DFT results

Formula, System, Theory, Computed energy gap [eV]
Ca2PbSnO6, "(010) film, about 12 Å thick (on the ordered crystal's own axes)", HSE12, 2.6